Simulation summary

compound  space group  system  theory  remark  result
gas-phase dissociation Fe(CO)4(CNMe)⁻ (in loosely held pieces) → Fe(CO)3(CNMe)⁻ + CO  -  CNMe: methyl isocyanide  ωB97M-V//ωB97X-D3(BJ)  not checked against measurements; the double hybrid and the other functionals disagree  ΔE_diss(0 K) 0.76 eV
SiCl2CH3 adsorbed on Si-terminated hexagonal MoSi2(10-11)  -  -  RPBE//rev-vdW-DF2  the same calculation in rev-vdW-DF2 missed its lab check  formation energy ΔE_f with respect to gaseous CH₄, SiH₄, HCl and H₂ -1.21 eV
gas-phase dissociative electron attachment e⁻ + BEt3 → BEt2⁻ + C2H5  -  -  PBE0-D3(BJ)//ωB97X-D3(BJ)  not checked against measurements  thermochemical reaction threshold ΔE(0 K) 3.98 eV
amorphous ternary oxide containing gallium and zinc in a mole ratio of 2 to 1  -  O atom (bonded to 3 Ga; 3.67 Å from the defect) at an O vacancy (charge +2; the missing O was bonded to 3 Ga; nearest metals Ga at 2.2 Å, Ga at 2.2 Å, Ga at 2.8 Å, Ga at 3.3 Å and Zn at 3.4 Å)  LAK on r2SCAN geometries  such values missed their lab check; a learned potential made the glass; includes a lasting rearrangement of the glass  nuclear quadrupole coupling constant C_Q of ¹⁷O 4.40 MHz
reaction cyclo[C(CH2CH3)CH2CH2CHCH]* → EtCpH* + H* on Ru(0001)  -  EtCpH: 1-ethylcyclopentadiene  rev-vdW-DF2  not checked against measurements  reaction energy E_rxn, non-interacting separate adsorbates -0.41 eV
otherwise H-terminated Si(110)  -  band of the antisymmetric N-H stretch of NH2 bonded to Si (one mode per cell) at the reacting site after the step NH3(g) → NH2* + H* (at two bonded surface atoms (bare Si and bare Si)), lateral cell size 1.3 nm²  rev-vdW-DF2  the product may have lower forms  mean bond length ⟨r⟩ of the stretching bonds 1.021 Å
alpha-gallium nitride  -  Ni dopant on a Ga site, total magnetic moment 3 μB for q = 0 and 2 μB for q = -1  DD-r2SCAN + one-dimensional multiphonon theory with HSE06 coupling  from an extrapolated curve; such values missed their lab check badly, and real capture can be far faster  electron capture cross section by direct multiphonon emission at room temperature for the defect in charge state 0 3.4e-22 cm²
amorphous Si3N4 with 4.3 NH2 and 4.3 NH per nm²  -  reaction N-H* + SiH3Me → N-SiH2Me* + H2 (SiH3Me = methylsilane), 1.16 nm² cell  r2SCAN+rVV10  its edge-sharing tetrahedra may be unusually reactive; one patch of a glass that a learned potential made; the slab has a lower form  product-state length of the newly formed Si–N bond 1.72 Å; product-state length of the newly formed H–N bond 1.01 Å
SiH₃SiH* → SiH₃* + SiH* on Si-terminated PtSi(011) (lattice parameters b < a < c)  -  -  harmonic transition-state theory on optB88-vdW//rev-vdW-DF2  the same calculation in rev-vdW-DF2 missed its lab check on barriers  log₁₀ of the forward rate constant k_f (s⁻¹) at 200 °C 7.7; log₁₀ of the forward rate constant k_f (s⁻¹) at 300 °C 8.5; log₁₀ of the forward rate constant k_f (s⁻¹) at 400 °C 9.2; common logarithm of the rate constant of the back reaction in s⁻¹ per site, at 300 °C and unit coverages 4.7
Si-O bond breaking by H₃PO₄(aq) plus H₃O⁺(aq) in SiO₂ modeled as a Si(OSiH₃)₂F-OSiH₃ cluster  -  3 additional explicit water molecules, 1 M preassociated etchant, associative pathway  ωB97M-V/SMD//B3LYP-D4  this method missed its lab check; the change with temperature is unreliable  ΔG‡(80 °C, largest rise from reactants or any earlier minimum) 72.7 kJ/mol; log10 of the Eyring rate constant per bond (s⁻¹) at 80 °C and 1 M preassociated etchant 2.1; ΔG‡(160 °C, largest rise from reactants or any earlier minimum) 89.8 kJ/mol; log10 of the Eyring rate constant per bond (s⁻¹) at 160 °C and 1 M preassociated etchant 2.1
Pd_2 cluster supported on a WSe₂ monolayer  -  non-reacted adsorption configuration  rev-vdW-DF2  the same calculation in r2SCAN+rVV10 missed its lab check  energy of the heaped or upright form less the flat-lying form 1.76 eV
an N dangling bond (backed by two Si) with added H near the interface of SiO2 on Si3N4 (model 2)  -  0.9 Å into the amorphous Si3N4 from interface 2  r2SCAN meta-GGA  one site in one model; this method missed its lab check  N-H bond distance, charge state 0 1.016 Å; harmonic N-H stretch wavenumber, charge state 0 3513 1/cm; anharmonic N–H stretching frequency, charge state 0 3368 1/cm; harmonic ν̃(N–D) for defect charge 0 2567 1/cm; anharmonic N-D stretch wavenumber at charge state 0 2489 1/cm
monoclinic zirconia  -  defect pair of a C dopant on an O site and a Si dopant on a Zr site, charge +2, at a 3-fold site of O, C1 symmetry, local vibrational mode: the 2nd highest of 2  HSE06 at r2SCAN's lattice  its lab check passed, but had no case like this  ν_harm 912 1/cm
gas-phase dissociative electron attachment e⁻ + Zr(NCO)(OMe)3 → Zr(OMe)3 + NCO⁻  -  -  PBE0-D3(BJ)//ωB97X-D3(BJ)  not checked against measurements  thermochemical reaction threshold ΔE(0 K) 1.77 eV
gas-phase reaction Ga(NMe2)(OH)2 → Ga(NMe2)(OH) + OH  -  -  a collision-limit estimate on ωB97M(2)//PBE0-D3(BJ)  not checked against measurements  upper-limit estimate of log10(k_∞ / s⁻¹) at T = 200 °C -29.6; upper-limit estimate of log10(k_∞ / s⁻¹) at T = 300 °C -21.3; upper-limit estimate of log10(k_∞ / s⁻¹) at T = 400 °C -15.4
amorphous phase of InGaZnO₄ (270 K/ps quench)  -  O atom (bonded to 1 In, 1 Ga and 1 Zn; to 2 In and 1 Ga without the defect; 2.22 Å from the defect) at an O vacancy holding one H (charge +1; as H on metal; the missing O was bonded to 1 In and 3 Zn; nearest metals Zn at 1.9 Å, Zn at 2.3 Å, In at 2.6 Å, Zn at 2.9 Å and Ga at 3.2 Å)  HSE06 on r2SCAN geometries  such values missed their lab check; a learned potential made the glass; includes a lasting rearrangement of the glass  nuclear quadrupole coupling constant C_Q of ¹⁷O 4.06 MHz
amorphous ternary oxide containing indium and zinc in a mole ratio of 1 to 3  -  O atom (bonded to 2 In and 2 Zn; 2.99 Å from the defect) at interstitial H (charge -1; as H on metal; nearest metals Zn at 1.7 Å, Zn at 1.7 Å, Zn at 2.6 Å, Zn at 2.6 Å and Zn at 2.7 Å)  r2SCAN meta-GGA  not checked against measurements; a learned potential made the glass; usually not the lowest form at this charge; without the cell's charged background, about 0.2 eV higher per unit of positive charge; with the core hole its sign may differ  O 1s binding energy shift without final-state effects, relative to the O average in the defect-free film -0.12 eV; defect-induced initial-state shift in the O 1s binding energy of the same atom -0.61 eV
dissociation of adsorbed BBr into adsorbed B and Br on W(110)  -  -  rev-vdW-DF2  this method missed its lab check  barrier height from the adsorbed reactant to the transition state 0.20 eV
polar orthorhombic (Pca21) HfO2 with Mg on 3.12% of the cation sites and compensating vacancies on 1.56% of the O sites  -  (111) film at -2% biaxial strain, one quasi-random Hf31MgO63 cell, uniform polarization reversal through the tetragonal structure  r2SCAN+rVV10  -  average displacement of the anions with respect to the cations 0.558 Å; anion effective charge Z_eff averaged over its displacement -1.95 e
the aqueous conversion of [GeCl5(H2O)]⁻ (octahedral, singlet) to [GeCl5]⁻ (trigonal bipyramidal, singlet)  -  balanced by liquid water  PBE0-D3(BJ)/SMD//B3LYP-D4 with no outer waters  not checked against measurements  standard Gibbs free energy change at 25 °C -16.6 kJ/mol
CoSi  P213  free-standing 0.88 nm thick (100) film, 16 atomic layers, both faces Co/Si-terminated and cut 0.87 Å above the next Co/Si layer, 300 K, current along the more conductive in-plane <100> axis  RPBE on rescaled r2SCAN geometries  not checked against measurements; functionals differ widely on its moments  width-normalised ballistic conductance for a chemical potential shift of -0.2 eV 4.28 G₀/nm; width-normalised ballistic conductance for a chemical potential shift of -0.1 eV 3.92 G₀/nm; width-normalised ballistic conductance for a chemical potential shift of +0.1 eV 4.67 G₀/nm; width-normalised ballistic conductance for a chemical potential shift of +0.2 eV 4.00 G₀/nm
LaF₃(0001) surface  -  reaction La* + 3 F* + 3 CH3COOH(g) → La vacancy + La(CH3COO)3(g) + 3 HF(g) at a top La atom (originally bonded to 9 F), lateral cell area of 1.33 nm²  r2SCAN+rVV10  this method missed its lab check on which materials etch  overall reaction energy per removed atom 6.02 eV
surface dissociation step ScHCl₂* + * → ScCl₂* + H* on Al/Sc-terminated Al₃Sc(111)  -  -  RPBE//rev-vdW-DF2  -  barrier height from the adsorbed reactant to the transition state 0.15 eV
isolated Co adatom on Cu(111) at an A step (square microfacet)  -  -  transition-state theory on RPBE with r2SCAN+rVV10's prefactor  the same calculation in r2SCAN+rVV10 missed its lab check on barriers; the prefactor is assumed, and may be tenfold off  Γ_ex per path for step descent at 25 °C 1.4e+07 s⁻¹; Γ_ex per path for step descent at 100 °C 1.4e+08 s⁻¹; Γ_ex per path for step descent at 250 °C 2.1e+09 s⁻¹; Γ_ex per path for step descent at 400 °C 9.2e+09 s⁻¹
dissociative ionization of gas-phase PtCl₄ by electron impact to give PtCl₃⁺ + Cl + 2e⁻  -  -  PBE0-D3(BJ)//ωB97X-D3(BJ)  not checked against measurements  thermochemical reaction threshold ΔE(0 K) 11.80 eV
β-gallium oxide  C2/m  Ni dopant on a Ga site, charge -1, spin 1, on the Ga site with 6 O at a mean 2.00 Å, about Cs symmetry, nucleus: O with 2 Ga at 1.80 to 1.90 Å and 1 Ni at 2.03 Å, 2.03 Å from the atom with the most spin, mean of 2 alike  HSE06 hybrid DFT  -  ¹⁷O hyperfine coupling (A_xx + A_yy + A_zz)/3 -22.9 MHz; anisotropic ¹⁷O hyperfine coupling constant b (A∥ = a + 2b) -4.53 MHz; ¹⁷O quadrupolar coupling constant C_Q 4.64 MHz; EFG asymmetry parameter η 0.89; Voronoi spin population of the atom 0.042 electrons; PAW-sphere s spin population of the atom 0.005 electrons
gaseous GaMe(dmae)  -  name: (2-dimethylaminoethoxo)(methyl)gallium  ωB97M-V without VV10//ωB97X-D3(BJ)  -  permanent dipole moment (PDM) 4.90 D
amorphous SiOₓ (x = 1.5) containing one interstitial Al atom  -  charge state +1, averaged over the lowest-energy site in each cell  r2SCAN meta-GGA  this method missed its lab check; the glass is a bond-switching model  shortest interatomic distance from Al 1.69 Å
gas-phase reaction Mo(O)HBr3 → MoOBr2 + HBr  -  -  transition-state theory on PBE0-D3(BJ)//ωB97M-V  not checked against measurements; the products need a change of spin  log10 k∞ (s⁻¹) at 200 °C 5.0; log10 k∞ (s⁻¹) at 300 °C 6.5; log10 k∞ (s⁻¹) at 400 °C 7.6
low quartz (silica)  -  Br dopant on an O site, total magnetic moment 0 μB for q = +1 and 1 μB for q = 0  r2SCAN + one-dimensional multiphonon theory with HSE06 coupling  one vibration describes it poorly; from an extrapolated curve; other routes probably dominate; near or past the s-wave limit, so it only shows fast capture; such values missed their lab check badly, and real capture can be far faster  electron capture cross section by direct multiphonon emission at room temperature for the defect in charge state +1 4.8e-18 cm²
Ni(CH₃N(CH₃)CHCH(CH₃)O) adsorbed on Ni/Si-terminated NiSi(111)  -  -  optB88-vdW//rev-vdW-DF2  the same calculation in rev-vdW-DF2 missed its lab check  ΔE_f (vs. Ni(s), CH₄(g), H₂O(g), NH₃(g), H₂(g)) 2.23 eV
polar orthorhombic HfO₂ (space group Pca2_1) with 12.5% of the cations replaced by La and 12.5% by Ta  -  zero stress, one Hf₂₄La₄Ta₄O₆₄ special quasirandom structure (SQS)  r2SCAN+rVV10  the polar phase is strongly distorted  ECN(La) 7.1; average bond length of La 2.396 Å; ECN(Hf) 6.4; average bond length of Hf 2.127 Å; ECN(Ta) 5.6; average bond length of Ta 1.981 Å